At the HSE06 with spin–orbit coupling level, holes in YSc2N3 [P-3m1] shows a maximum power factor divided by relaxation time at room temperature of 9.4 ×10¹⁰ W/(m K² s), a maximum power factor divided by relaxation time at 600 K of 28 ×10¹⁰ W/(m K² s) and a maximum power factor divided by relaxation time at 900 K of 53 ×10¹⁰ W/(m K² s).
At the r²SCAN level, Zn2GaCr3Se8 [R-3m] (at 600 kelvin) shows a phononic part of the thermal conductivity of 3.8 W/(m K), a phonon thermal conductivity of the isotopically pure crystal of 3.8 W/(m K), a phonon thermal conductivity κph in grains of size 100 nm of 2.3 W/(m K), a thermal diffusivity α (lattice only) of 2.0 mm²/s, a constant-volume heat capacity of 1.93 MJ/(m³ K) and a heat-capacity-weighted mean anharmonic linewidth relative to frequency (%) of 2.5.
According to r2SCAN+rVV10, BaLaCuTe3 [P21/m] (remark: without LO-TO splitting) has an ω_max(Γ) of 157 cm⁻¹.
According to r²SCAN, beta-SnF2 (remark: signs depend on the cell's orientation) has a r41^ion of 1.07 pm/V, a r63^ion of -0.57 pm/V and a r52^ion of -0.55 pm/V.